Calculated properties

Sb_W in W(100) (site depth 3.1 Å); BEEF-vdW on rescaled rev-vdW-DF2 geometries (remark: the same calculation in rev-vdW-DF2 missed its lab check on pure metals); ΔE_sub (Sb from SbH3(g) − 3/2 H2(g), W to W(s)): 0.73 eV; energy change on moving the impurity to this site from an equivalent site 4.6 Å below the surface: -0.49 eV
P in place of one Ni atom 0.5 Å below the Ni/Si-terminated NiSi(111) surface, axes b < a < c, P relaxes off the site; rev-vdW-DF2 (remark: this method missed its lab check on pure metals); ΔE for host + PH3(g) → host with P replacing one Ni + 3/2 H2(g) + Ni(s, ferromagnetic): 0.34 eV; energy change on moving the impurity to this site from an equivalent site 4.0 Å below the surface: -1.92 eV
Sb in place of one Si atom in the top plane of the Si-terminated C54-TiSi2(111) surface, axes a < b < c; r2SCAN+rVV10 on rescaled rev-vdW-DF2 geometries (remark: the same calculation in rev-vdW-DF2 missed its lab check on pure metals; the clean surface is partly reconstructed); ΔE_sub (Sb from SbH3(g) − 3/2 H2(g), Si to Si(s)): -1.94 eV; energy change on moving the impurity to this site from an equivalent site 4.4 Å below the surface: -1.78 eV
Mo in place of one Al atom 2.1 Å below the Al/Ni-terminated NiAl(110) surface; RPBE on rescaled rev-vdW-DF2 geometries (remark: the same calculation in rev-vdW-DF2 missed its lab check on pure metals); Mo_Al defect formation energy with chemical potentials from solid Mo and solid Al: 1.86 eV; energy change on moving the impurity to this site from an equivalent site 4.2 Å below the surface: -0.37 eV
one P atom filling a single Mo vacancy 1.1 Å beneath the Si-terminated (112) facet of tetragonal-phase MoSi2, P shifts off the site during geometry optimization; r2SCAN+rVV10 on rescaled rev-vdW-DF2 geometries (remark: the same calculation in rev-vdW-DF2 missed its lab check on pure metals); ΔE_sub (P from PH3(g) − 3/2 H2(g), Mo to Mo(s)): 2.41 eV; energy change on moving the impurity to this site from an equivalent site 5.0 Å below the surface: -2.61 eV
one P dopant at a first-layer Mo lattice site of the Mo(111) slab; rev-vdW-DF2 (remark: this method missed its lab check on pure metals); ΔE_sub (P from PH3(g) − 3/2 H2(g), Mo to Mo(s)): -2.52 eV; energy change on moving the impurity to this site from an equivalent site 5.2 Å below the surface: -2.50 eV
substitutional Cl at a top-layer Al site of the Al-terminated γ-TiAl(110) surface, planes indexed using the cell with four atoms, the chlorine atom shifts off its site when relaxed; BEEF-vdW on rescaled rev-vdW-DF2 geometries (remark: the same calculation in rev-vdW-DF2 missed its lab check on pure metals); reaction energy for substituting Cl for Al, consuming HCl(g) and yielding ½ H2(g) and Al(s): -0.31 eV; energy change on moving the impurity to this site from an equivalent site 5.5 Å below the surface: -2.93 eV
In in place of one Ir atom 0.6 Å below the Si-terminated IrSi(011) surface, axes b < a < c, In relaxes off the site; BEEF-vdW on rescaled rev-vdW-DF2 geometries (remark: the same calculation in rev-vdW-DF2 missed its lab check on pure metals); ΔE_sub (In from InH3(g) − 3/2 H2(g), Ir to Ir(s)): -1.50 eV
Ni-terminated δ-Ni2Si(100) with Ag substituted for one Si atom 3.5 Å below the surface, indices refer to a cell with b < a < c; rev-vdW-DF2 (remark: this method missed its lab check on pure metals; the clean slab may be magnetic); Ag_Si defect formation energy with chemical potentials from solid Ag and solid Si: 2.74 eV
one Ir dopant at a first-layer Cu lattice site of the Cu(111) slab; BEEF-vdW on rescaled rev-vdW-DF2 geometries (remark: the same calculation in rev-vdW-DF2 missed its lab check on pure metals); Ir_Cu defect formation energy with chemical potentials from solid Ir and solid Cu: 0.54 eV; energy change on moving the impurity to this site from an equivalent site 4.1 Å below the surface: 0.35 eV
B_Sc in ScSi(010) (Sc termination, depth 4.8 Å), axes c < a < b, B relaxes off the site; BEEF-vdW on rescaled rev-vdW-DF2 geometries (remark: the same calculation in rev-vdW-DF2 missed its lab check on pure metals; run without spin, though it may be magnetic); ΔE_sub (B from BH3(g) − 3/2 H2(g), Sc to Sc(s)): 3.15 eV
As_Rh in Rh(111) (site depth 2.2 Å); rev-vdW-DF2 (remark: this method missed its lab check on pure metals); ΔE_sub (As from AsH3(g) − 3/2 H2(g), Rh to Rh(s)): -0.97 eV; energy change on moving the impurity to this site from an equivalent site 4.3 Å below the surface: -0.19 eV
Ru in place of one Al atom in the top plane of the Al/Ir-terminated IrAl(110) surface; r2SCAN+rVV10 on rescaled rev-vdW-DF2 geometries (remark: the same calculation in rev-vdW-DF2 missed its lab check on pure metals); Ru_Al defect formation energy with chemical potentials from solid Ru and solid Al: 3.50 eV; energy change on moving the impurity to this site from an equivalent site 4.4 Å below the surface: -0.92 eV
substitutional Cl at the Ta site 0.8 Å below the Si-terminated TaSi2(10-12) surface, Cl shifts off the site during geometry optimization; r2SCAN+rVV10 on rescaled rev-vdW-DF2 geometries (remark: the same calculation in rev-vdW-DF2 missed its lab check on pure metals; metastable, as the impurity lies over 1 eV lower away from the site); reaction energy for substituting Cl for Ta, consuming HCl(g) and yielding ½ H2(g) and Ta(s): 2.02 eV; energy change on moving the impurity to this site from an equivalent site 4.2 Å below the surface: -3.99 eV
ferromagnetic Co(0001) with one Co atom at a depth of 4.0 Å replaced by P; r2SCAN+rVV10 on rescaled rev-vdW-DF2 geometries (remark: the same calculation in rev-vdW-DF2 missed its lab check on pure metals); ΔE for host + PH3(g) → host with P replacing one Co + 3/2 H2(g) + Co(s, ferromagnetic): -0.60 eV
substitutional Hf at the Mo site 1.5 Å below the Si-terminated Mo3Si(110) surface; rev-vdW-DF2 (remark: this method missed its lab check on pure metals); Hf_Mo defect formation energy with chemical potentials from solid Hf and solid Mo: -0.24 eV; energy change on moving the impurity to this site from an equivalent site 4.1 Å below the surface: -0.09 eV
W in place of one Zr atom 4.3 Å below the Si-terminated ZrSi2(021) surface, axes c < a < b; rev-vdW-DF2 (remark: this method missed its lab check on pure metals); W_Zr defect formation energy with chemical potentials from solid W and solid Zr: 2.33 eV; energy change on moving the impurity to this site from an equivalent site 4.6 Å below the surface: -0.06 eV
Si-doped stepped Ir(211) (one dopant atom on the Ir site 0.7 Å below the surface); BEEF-vdW on rescaled rev-vdW-DF2 geometries (remark: the same calculation in rev-vdW-DF2 missed its lab check on pure metals); Si_Ir defect formation energy with chemical potentials from solid Si and solid Ir: -1.38 eV; energy change on moving the impurity to this site from an equivalent site 4.6 Å below the surface: -1.14 eV
single chlorine solute atom on a substitutional site 2.3 Å below the (10-11) surface of ruthenium; RPBE on rescaled rev-vdW-DF2 geometries (remark: the same calculation in rev-vdW-DF2 missed its lab check on pure metals); reaction energy for substituting Cl for Ru, consuming HCl(g) and yielding ½ H2(g) and Ru(s): 5.07 eV; energy change on moving the impurity to this site from an equivalent site 4.4 Å below the surface: 0.20 eV
Sn_Nb in Nb(110) (site depth 2.2 Å); rev-vdW-DF2 (remark: this method missed its lab check on pure metals); substitution energy E_sub (Sn from solid α-Sn, Nb to solid Nb): -0.19 eV; energy change on moving the impurity to this site from an equivalent site 4.6 Å below the surface: 0.49 eV
Ga in place of one Ru atom 1.3 Å below the Al-terminated RuAl(100) surface; BEEF-vdW on rescaled rev-vdW-DF2 geometries (remark: the same calculation in rev-vdW-DF2 missed its lab check on pure metals); ΔE_sub (Ga from GaH3(g) − 3/2 H2(g), Ru to Ru(s)): 0.12 eV; energy change on moving the impurity to this site from an equivalent site 4.3 Å below the surface: 0.98 eV
O_Si defect 2.6 Å beneath the Si-terminated MnP-type RhSi(011) surface, lattice parameters b < a < c, O moves off the lattice site on relaxation; r2SCAN+rVV10 on rescaled rev-vdW-DF2 geometries (remark: the same calculation in rev-vdW-DF2 missed its lab check on pure metals); O-for-Si substitutional energy with μ(O) = E(H2O, gas) − E(H2, gas) and μ(Si) = E(solid Si) per atom: 4.25 eV; energy change on moving the impurity to this site from an equivalent site 4.2 Å below the surface: 0.30 eV
Mg in place of one Pt atom 2.3 Å below the Pt(111) surface; RPBE on rescaled rev-vdW-DF2 geometries (remark: the same calculation in rev-vdW-DF2 missed its lab check on pure metals); Mg_Pt defect formation energy with chemical potentials from solid Mg and solid Pt: -2.70 eV; energy change on moving the impurity to this site from an equivalent site 4.6 Å below the surface: -0.23 eV
F_Si in CoSi2(111) (Si termination, depth 1.5 Å); RPBE on rescaled rev-vdW-DF2 geometries (remark: the same calculation in rev-vdW-DF2 missed its lab check on pure metals; the thin clean slab is slightly more stable with its upper planes slid; metastable, as the impurity lies over 1 eV lower away from the site); reaction energy for substituting F for Si, consuming HF(g) and yielding ½ H2(g) and Si(s): 3.35 eV; energy change on moving the impurity to this site from an equivalent site 6.1 Å below the surface: 0.28 eV
Co/Si-terminated CoSi(100) with one Si atom 4.4 Å below the surface replaced by Ga; BEEF-vdW on rescaled rev-vdW-DF2 geometries (remark: the same calculation in rev-vdW-DF2 missed its lab check on pure metals; the clean slab may be magnetic); ΔE_sub (Ga from GaH3(g) − 3/2 H2(g), Si to Si(s)): -0.55 eV
H in place of one Si atom 4.4 Å below the Si-terminated tetragonal WSi2(112) surface, H sits at the side of the vacancy, whose formation is included; rev-vdW-DF2 (remark: this method missed its lab check on pure metals); substitution energy (H taken from gaseous ½ H2, Si returned to solid Si): 2.21 eV
Ti_Si in NbSi2(10-12) (Si termination, depth 0.4 Å); rev-vdW-DF2 (remark: this method missed its lab check on pure metals); Ti_Si defect formation energy with chemical potentials from solid Ti and solid Si: 1.00 eV; energy change on moving the impurity to this site from an equivalent site 4.1 Å below the surface: 0.03 eV
Sb in place of one Si atom 1.4 Å below the Si-terminated NiSi2(111) surface; RPBE on rescaled rev-vdW-DF2 geometries (remark: the same calculation in rev-vdW-DF2 missed its lab check on pure metals; metastable, as the impurity lies lower away from the site); ΔE_sub (Sb from SbH3(g) − 3/2 H2(g), Si to Si(s)): 0.83 eV; energy change on moving the impurity to this site from an equivalent site 4.6 Å below the surface: 0.09 eV
substitutional iridium on an nickel site in a-Ni50Ta50, sample mean, one value per site; r2SCAN (remark: not checked against measurements; a learned potential made the glass; only 2 sites gave a value); substitution energy relative to bulk Ir and bulk Ni: -0.63 eV
Ni in place of one Co atom 4.1 Å below the Al/Co-terminated CoAl(110) surface; r2SCAN+rVV10 on rescaled rev-vdW-DF2 geometries (remark: the same calculation in rev-vdW-DF2 missed its lab check on pure metals; the slab may have a lower magnetic state); substitution energy (Ni taken from ferromagnetic solid Ni, Co returned to ferromagnetic solid Co): -0.12 eV
Zn in place of one Ni atom in the top plane of the ferromagnetic Ni(111) surface; BEEF-vdW on rescaled rev-vdW-DF2 geometries (remark: the same calculation in rev-vdW-DF2 missed its lab check on pure metals); incorporation energy of Zn in place of Ni with respect to crystalline Zn and ferromagnetic crystalline Ni: -0.85 eV; energy change on moving the impurity to this site from an equivalent site 4.0 Å below the surface: -0.47 eV
Hf_Si in PtSi(011) (Si termination, depth 3.1 Å), indices refer to a cell with b < a < c; RPBE on rescaled rev-vdW-DF2 geometries (remark: the same calculation in rev-vdW-DF2 missed its lab check on pure metals); Hf_Si defect formation energy with chemical potentials from solid Hf and solid Si: -0.30 eV; energy change on moving the impurity to this site from an equivalent site 5.1 Å below the surface: -0.46 eV